DFT (r2SCAN) run on NaInSn2 (P212121) finished: bulk elastic modulus = 35 GPa
derived from the RPA on the spins' coupling (on r²SCAN+U's orbitals) run on Li4Mn2Si3O10 (C2/c) (remark: too small to rank the orders) finished: RPA stabilisation of the most favourable antiparallel state with respect to the ferromagnet = 2 meV per magnetic atom
DFT (r2SCAN) run on vanadium dihydride (I4/mmm) finished: maximum atomic magnetic moment μ_max = 1.31 μB, volume magnetization μ0M = 0.00 T, absolute spin polarisation at the Fermi level = 0.00 %, energy advantage of parallel spin alignment over the best alternative arrangement = -139 meV per magnetic atom
DFT (r2SCAN) run on Zr2Nb2C3 (R-3m), (10-14) facet finished: specific surface energy = 2.42 J m-2
DFT (r2SCAN) run on barium metastannate (R-3) finished: ρ_calc = 6.24 g/cm³, formation energy with respect to competing phases = 113 meV atom⁻¹, E_coh = 5.11 eV atom⁻¹; vs measured: BaSnO3 (Pm-3m): density = 7.238 g/cm³
DFT (r2SCAN) run on Ti2NbAl (Cmcm), (110) surface finished: specific surface energy = 2.09 J m-2
DFT (r2SCAN) run on Sc5Al (Cmmm) finished: formation energy from the elements = -0.14 eV atom⁻¹
DFT (r2SCAN) run on La2Rh2Au (Cmmm) finished: ρ_calc = 9.73 g/cm³, formation energy with respect to competing phases = 8 meV atom⁻¹, E_coh = 5.23 eV atom⁻¹, DOS at the Fermi level = 0.55 per eV per atom
DFT (r2SCAN) run on Fe5SiB2 (I4/mcm), (112) surface finished: specific surface energy = 2.39 J m-2
hybrid DFT (HSE06) run on cubic spinel zinc indate finished: calculated min. direct gap = 2.97 eV
DFT (r2SCAN) run on HfMnAl (Imma) finished: ρ_calc = 8.64 g/cm³, formation energy with respect to competing phases = 1 meV atom⁻¹, E_coh = 4.78 eV atom⁻¹, DOS at the Fermi level = 0.72 per eV per atom
DFT (r2SCAN) run on Zr2TiN (Immm) finished: ρ_calc = 5.99 g/cm³, formation energy with respect to competing phases = 31 meV atom⁻¹, E_coh = 6.25 eV atom⁻¹, DOS at the Fermi level = 0.60 per eV per atom
hybrid DFT (HSE06) run on Ba5Cr5O14 (P-3m1) finished: formation energy from the elements = -2.52 eV atom⁻¹
DFT (r2SCAN) run on C54 RuAl2, (101) facet finished: specific surface energy = 2.21 J m-2
hybrid DFT (HSE06) run on V2Si2O7 (P-1) finished: calculated band-gap energy = 3.24 eV
DFT (r2SCAN) run on Pd3Te8 (R-3) finished: net magnetic moment μ = 0.00 μB/atom